We ran HSE06 ΔSCF on r2SCAN+rVV10 geometries on an In atom (in Cl3HHfInO2; bonded to 2 O, and to 2 O of the surface) of the adsorbed product of the step In-O-H* + HfCl4 → In-O-HfCl3* + HCl (earlier: InMe3 binds at O-H and loses Me as CH4, then H2O replaces the grafted group's Me with OH, releasing CH4 (twice)) on (101) face of alpha-cristobalite SiO2 carrying 4.9 hydroxyls per square nanometre as single silanols (surface coverage 0.61 nm⁻²) (remark: its lab check passed, but had no case like this; its calibration, in a metal, may not carry over; the product may have lower forms) and found that its In 3d5/2 core-level binding energy (CLBE, from the surface's pre-adsorption vacuum level, aligned to one measured peak) is 451.54 eV.

We ran HSE06 on r2SCAN geometries on an O atom (bonded to 2 In and 1 Zn; 2.39 Å from the defect) at interstitial H (charge -1; as a hydroxyl; nearest metals Zn at 2.4 Å, In at 2.7 Å, In at 2.8 Å, Zn at 2.9 Å and In at 2.9 Å) in amorphous InGaZnO4 with a low mass density of 4.75 g cm⁻³ (remark: such values missed their lab check; a learned potential made the glass; metals trap two of the electrons, and in HSE06 such forms are almost never as stable as charge +1; includes a lasting rearrangement of the glass) and found that its ¹⁷O QCC (C_Q) is 6.08 MHz.

When the reaction Si-O + H2O → Si-OH + H-O of one molecule with one Si-O bond in amorphous Si2N2O (at one 1.67 Å bond picked for a low product, with the attacked Si bonded to 2 O and 2 N, and the leaving O to 2 Si at an angle of 89° to the bond, in the product) is calculated with r2SCAN+rVV10 (remark: a learned potential made the glass; other bonds change too), the distance between the attacked Si and the leaving O is 3.80 Å, the d(Si–O) between the attacked atom and the O from the molecule is 1.67 Å, the separation of the migrating hydrogen from the molecule-derived oxygen is 3.71 Å and the O···H distance (leaving atom to transferred atom) is 0.97 Å.

When the reaction Ru(EtCp)2 → Ru(EtCp)* + EtCp* (Ru(EtCp)2 = bis(ethylcyclopentadienyl)ruthenium) at a full inhibitor layer of 1-octanethiol (bound by OctSH → C8H17S* + ½ H2; 6.1 per nm²), less one molecule per cell, on bare Cu(111) slab (supercell area of 1.48 nm²) is calculated with rev-vdW-DF2//r2SCAN+rVV10 (remark: not checked against measurements; from a constrained structure, not a true saddle; the inhibitors move aside, over an unknown barrier), the ΔE_TS (vs. separated reactants) is 5.88 eV, the activation barrier relative to the adsorbed state is 6.46 eV and the change in transition-state energy on inhibition, inhibited minus uninhibited, most favourable site on each surface is 5.78 eV.

When an O vacancy with one H inside, in amorphous GaZnO (cation ratio Ga:Zn = 1:1) (average of 4 sites, each surrounded by 1 Ga + 3 Zn) is calculated with HSE06 hybrid DFT (remark: a learned potential made the glass; not checked against measurements), the H incorporation energy per atom in the vacancy, referenced to H2 gas, charge +2 when empty and +1 when filled, Fermi level at the CBM (negative is favorable) is -1.47 eV.

Experimentally, PtIn2 (Fm-3m) has a = 6.353 Å (fluorite). When PtIn2 (Fm-3m) is calculated with DFT (PBEsol), the a-axis length is 6.3726 Å.

When HCl adsorbed on Si(111), with one H on each top Si atom (coverage 0.87 per nm², intact) is calculated with HSE06-D3//r2SCAN+rVV10 (remark: not checked against measurements), the adsorbate binding energy E_b (more negative = stronger binding) is -0.17 eV.

When a Zn atom (neighbours O at 1.96, 1.99, 1.99 and 2.00 Å; nearest metal Zn at 2.72 Å; 4.19 Å from the defect) at an O vacancy holding one H (charge 0; as H on metal; the missing O was bonded to 1 Ga and 3 Zn; nearest metals Zn at 1.7 Å, Zn at 1.9 Å, Zn at 2.3 Å, Ga at 2.7 Å and Zn at 3.3 Å) in amorphous Ga-Zn oxide (Ga:Zn = 1:2) is calculated with LAK on r2SCAN geometries (remark: not checked against measurements; a learned potential made the glass; the isotropic part lacks core polarization; this form is never the stable one in HSE06), the isotropic part of the ⁶⁷Zn hyperfine interaction is 20.2 MHz, the ⁶⁷Zn hyperfine principal value (smallest in magnitude) is 19.0 MHz, the zinc-67 principal hyperfine parameter A of intermediate magnitude is 19.3 MHz and the principal ⁶⁷Zn hyperfine coupling constant of largest magnitude is 22.3 MHz.

We ran transition-state theory on r2SCAN+rVV10 on the reaction [C2H5O]* + Ru(tmm)(CO)3 → [C2H5O]Ru(tmm)(CO)2* + CO (Ru(tmm)(CO)3 = tricarbonyl(trimethylenemethane)ruthenium) at a full inhibitor layer of ethanol (bound by EtOH → C2H5O* + ½ H2; 5.7 per nm²) on bare Ru(0001) slab (cell footprint 1.57 nm², gas pressure set to 10 Pa) (remark: not checked against measurements; from a constrained structure, not a true saddle; the final products' energy is unknown; with estimated vibrations) and found that its log10 of the site-normalised net rate (s⁻¹) at 150 °C, parallel reactions not considered is -40.8, its log10 of the site-normalised net rate (s⁻¹) at 250 °C, parallel reactions not considered is -33.3 and its log10 of the site-normalised net rate (s⁻¹) at 350 °C, parallel reactions not considered is -28.1.

We ran PBE0-D3(BJ)/SMD//B3LYP-D4 on the aqueous cleavage of the Si-Si bond of SiH2-SiH2 in the ring SiH2(SiH2)4 (a cluster model of amorphous silicon) by F⁻ (3 further explicit waters, etchant at 1 mol/L, associative path) (remark: this method missed its lab check) and found that its ΔG‡(25 °C, largest rise from reactants or any earlier minimum) is 88.3 kJ mol⁻¹ and its common logarithm of the transition-state theory (TST) rate per bond per second in 1 molar etchant at 25 °C is -2.7.

When Mo at the coincidence interface of Ru(0001) with Ti(0001) (one solute atom per 1.01 nm², matched at 16:13 surface cells, rotated by 13.9°, Ti strained by 2.2% and 2.2%) is calculated with DFT (PBEsol) (remark: not checked against measurements; an idealized interface, with no sites tried inside the Ti), the impurity segregation energy from substitutional solution in bulk ruthenium, energetically most favourable site (negative if bound) is -0.13 eV.

When an O atom (bonded to 2 In and 1 Zn at 2.00 to 2.09 Å) in amorphous phase of In-Ga-Zn-O with 2:1:2 cation stoichiometry (sample 3, generated by quenching, no defect introduced) is calculated with r2SCAN with semicore states (remark: such values missed their lab check; a learned potential made the glass), the ¹⁷O QCC (C_Q) is 4.63 MHz.